transition-state theory on HSE06-D3(BJ)//r²SCAN+rVV10 run on α-cristobalite SiO2(101) with 4.9 single silanols per nm², etch step (*O)Si(CH3)3 + HF(g) + H2O(g) → *OH + H2O(g) + SiF(CH3)3(g) (HF breaking the last Si-O back bond, with H2O as the proton's relay), 1.63 nm² cell (remark: r2SCAN+rVV10 missed its lab check on barriers) finished: log10(k/s⁻¹) for barrier crossing from the adsorbed state at 25 °C = -14.8, log10(k/s⁻¹) for barrier crossing from the adsorbed state at 250 °C = -3.4, log10(k/s⁻¹) for barrier crossing from the adsorbed state at 600 °C = 2.7